Formula & Space group & Theory & Remark & Energy of mixing from Hf2Cu2SnSiAs2 and Hf2Cu2SnSiP2 in the P-4m2 structure [meV/atom] \\
\hline
ordered HfCuSn$_{0.5}$Si$_{0.5}$As$_{0.5}$P$_{0.5}$ & I2$_1$2$_1$2$_1$, no. 24 & PBEsol+SOC & doubtful: it includes the strain energy of another functional's geometry & 4.790 \\